DFT results

Q: What does HSEsol give for AlP (aluminium phosphide) (#136) ([001] axis strained uniaxially by -1.5%)?
A: The computed bandgap energy is 2.40 eV.
Experimentally, unstrained AlP (zincblende, F-43m) has a band gap of 2.41 eV (298 K, indirect).

Q: What does DFT (r2SCAN) give for Pd5Sn (#12)?
A: The average DOS within approximately ±0.2 eV of the Fermi level is 0.519 states/eV per atom.

Q: What does SevenNet-l3i5 (machine-learned potential) give for Ge2Sn4Se5Te (#156) (-1% equibiaxial strain in (11-20)) (remark: without LO-TO splitting)?
A: The maximum zone-center phonon frequency (no LO-TO splitting) is 176 cm-1.

Task: estimate the DFT (r2SCAN) result for Ag2GeSeTe (#11).
Answer: density 6.794 g/cm³, mean nearest-neighbour distance 2.636 angstrom, cell length a 7.107 angstrom, unit-cell parameter b 4.094 angstrom, c-axis length 8.437 angstrom and β angle of the conventional unit cell 99.75 deg

Q: What does PET-MAD-S 1.6 (machine-learned potential) give for Ta2TiCo9 (#164) ((0001)-plane biaxial strain: +3%, cell clamped out of plane)?
A: The strain energy Es is 34.34 meV per atom and the direction-averaged in-plane stress σip (positive for tension) is 14.88 GPa.

Task: estimate the DFT (LDA) result for AuCu2Sn (I-4m2).
Answer: V/N 15.0 A^3/atom

Task: estimate the PET-OMat-S (machine-learned potential) result for ZrPd2Au (#139) (pressure: 10 GPa).
Answer: V/N 16.1 A^3/atom

Q: What does PET-OMat-S (machine-learned potential) give for CaIr2BP (I4mm)?
A: The wavenumber of the lowest-lying optical phonon at the Brillouin zone centre (negative if imaginary) is 99.55 cm-1.

Task: estimate the HISS result for Cd3Hg2SeTe4 (#160) ((10-10)-plane biaxial strain: -2.4%, cell clamped out of plane).
Answer: computed Eg (direct) 1.029 eV, strain energy Es 13.29 meV per atom and direction-averaged in-plane stress σip (positive for tension) -2.783 GPa

Q: What does DFT-PBEsol give for Rb2CdF4 (#139) (+0.8% equibiaxial strain in (001))?
A: The wavenumber of the lowest-lying optical phonon at the Brillouin zone centre (negative if imaginary) is 39.39 cm-1, the mean electronic dielectric constant ε∞ is 2.286, the static refractive index n(0) averaged over directions is 1.512 and the birefringence (ne − no) is -0.003.

Task: estimate the optB88-vdW result for ScWV4 (#216) (remark: without LO-TO splitting).
Answer: maximum zone-center phonon frequency (no LO-TO splitting) 326 cm-1

Task: estimate the hybrid DFT (HSE06) result for Ga2Al2N3As (#35).
Answer: computed bandgap energy 0.30 eV